First-principles data

PBEsol on HSE06 geometries gives a Nb_Hf-Mg_Hf pair in monoclinic HfO₂ (charge 0, spin 1/2, about C1 symmetry, nucleus: Nb with 7 O at 1.84 to 2.31 Å, part of the defect, 4.24 Å from the atom with the most spin) (remark: transition-metal guests' couplings missed their lab check; this charge is never the stable one) an isotropic hyperfine parameter a(⁹³Nb) of -0.90 MHz and an axial part (A∥ − A_iso)/2 of the niobium-93 hyperfine tensor of 0.16 MHz.